CdCl₆In₂Sr [R3, no. 146] was studied in PBEsol, where its static dielectric constant equals 16.2.